Computed values

Crystal & Space group & Theory & Formation energy per atom [eV/atom] \\
\hline
ZnCu3Ag2 & P4/mmm, no. 123 & HSE06 & 0.02 \\